Calculated properties

trigonal BiPTe in P3m1, No. 156 / PBE+D3(BJ) / density of states within about 0.2 eV of the Fermi energy 0.060 states/eV per atom
FeNi2TeO6 in R3, +1% biaxial strain in the (0001) plane / PET-OMat-S (machine-learned potential) (remark: not the ground state) / V/N 11.2 A^3/atom
trigonal indium gallium arsenide InGa5As6 in P3m1, No. 156, -2% uniaxial strain along [0001] / r2SCAN / V/N 23.4 A^3/atom
orthorhombic nickel indium bismuth antimonide Ni6In2BiSb in Pmm2, No. 25, +1% biaxial strain in the (100) plane / PET-OMat-S (machine-learned potential) / E_strain 1.636 meV/atom / average in-plane stress (σxx + σyy)/2 (tensile > 0) 1.561 GPa
TlGaPAs in Pmm2, -0.75% biaxial strain in the (001) plane / MACE-MPA-0 (machine-learned potential) / E_strain 0.535 meV/atom / average in-plane stress (σxx + σyy)/2 (tensile > 0) -0.453 GPa
In2Ga3Al3N8 in Pm, +1% biaxial strain in the (100) plane / PBEsol / maximum first-shell In–neighbour separation r_max 2.163 Å / εzz (z normal to the (100) plane) -0.839 %
orthorhombic cobalt germanide Co2Ge in Pnma, No. 62 / PBE / density of states within about 0.4 eV of the Fermi energy 1.020 states/eV per atom / electron spin polarization in an energy window around EF -19.21 % / largest single-site spin moment (m_max) 0.594 μ_B
tetragonal In6GaBN8 in P-42m, No. 111 / MACE-MPA-0 (machine-learned potential) / ΔEf -0.03 eV/atom
tetragonal rubidium tin oxide Rb2Sn2O5 in P4/mmm, No. 123 / optB88-vdW / lowest zone-centre optic mode frequency (negative when imaginary) 82.48 cm-1
monoclinic GePtS2Se2 in P2/m, No. 10 / LDA (remark: doubtful: the gap is so narrow that the bands may be inverted) / reciprocal of the direction-averaged inverse hole effective mass 0.155 m_0
Mg2CuZnO4 in P4mm / MACE-MPA-0 (machine-learned potential) / V/N 9.8 A^3/atom
L12 VRh3, +0.8% uniaxial strain along [001] / MACE-MPA-0 (machine-learned potential) / E_strain 0.829 meV/atom / uniaxial normal stress (compression negative) 2.399 GPa
GeSi5C6 in Cm, on the lattice of PbSi5C6 / GLLB-SC (remark: doubtful) / effective mass of electrons 0.32 m_0
trigonal zirconium molybdenum oxide ZrMo2O8 in P-3m1, No. 164, -0.75% biaxial strain in the (0001) plane / PBE+D3(BJ) / lowest zone-centre optic mode frequency (negative when imaginary) 26.26 cm-1 / ε∞ (isotropic average) 3.990 / orientationally averaged refractive index in the long-wavelength limit 1.998 / signed birefringence (nε − nω) -0.167
cubic BaTiO3, +0.5% uniaxial strain along [110] / PET-OMAD-S (machine-learned potential) / E_strain 0.275 meV/atom / uniaxial normal stress (compression negative) 1.389 GPa
monoclinic calcium tin zinc oxide CaSnZn2O4 in C2/m, No. 12 / SevenNet-l3i5 (machine-learned potential) / polycrystalline shear modulus in the Voigt-Reuss-Hill approximation 24.77 GPa / Hill Young's modulus EH 67.53 GPa